Compound; Space group; Case; Theory; Remark; Result
TiAgF6; P-1; -; MACE-MPA-0 (machine-learned potential); without LO-TO splitting; highest-frequency Γ mode without LO–TO splitting 600 cm^-1
Ru2CuAl3; Cmmm; P = 2.5 GPa; DFT-r2SCAN; -; electronic DOS in a window of about ±0.2 eV centered on the Fermi energy 0.294 states/eV per atom
Zr2MoC; P-6m2; -; DFT (LDA); doubtful: it includes the strain energy of another functional's geometry; formation energy from the elements -0.23 eV/atom
Li2YInSeS3; Pm; -; DFT-PBEsol; -; bulk modulus K 50 GPa
La6InAgZn4; I4/mmm; -; DFT-r2SCAN; without LO-TO splitting; highest-frequency Γ mode without LO–TO splitting 131 cm^-1
Al6P2As3Sb; P3m1; -; MS1; -; average volume per atom 23.3 Å³/atom
Sn2F3Br; Cmcm; -; DFT-r2SCAN; -; "lowest optical phonon frequency at Γ (imaginary shown as negative) -33.64 cm^-1; orientationally averaged electronic relative permittivity εr,∞ 3.993; long-wavelength index of refraction (isotropic average) 1.998"
KLi2P; R3m; -; PET-OMat-S (machine-learned potential); -; "C44 2.68 GPa; Poisson's ratio (Voigt–Reuss–Hill average) 0.243"
Ag5In; R32; -; DFT-PBEsol; -; "lowest optical phonon frequency at Γ (imaginary shown as negative) 67.46 cm^-1; basal-plane resistivity due to electron-phonon scattering at 300 K 4.988 μΩ cm; c-axis ρe-ph at 300 K 4.206 μΩ cm; electron-phonon coupling parameter 0.210; electron mean free path (EMFP) at 300 K 25.53 nm"
CuHg2GaTe3S; P1; -; GAM; -; formation energy from the elements -0.14 eV/atom
LaIrIn5; P4/mmm; -; SevenNet-l3i5 (machine-learned potential); -; formation energy from the elements -0.43 eV/atom
Mo4Cu3Pt; Fmm2; using the Mo4Ir3Pt cell parameters; DFT (LDA); -; electronic DOS in a window of about ±0.2 eV centered on the Fermi energy 0.734 states/eV per atom